Calculated properties

tetragonal ordered LiHf$_{0.5}$Ti$_{0.5}$RhPb [P$\bar{4}$m2] by GGA-PBEsol => energy at which optical absorption first reaches 10 per micrometre 1.482 eV, optical reflectivity at a wavelength of 589 nm 57.68 %, refractive index at 589 nm 5.161, 589 nm extinction coefficient 3.290, refractive index at 193 nm 1.153, 193 nm extinction coefficient 2.183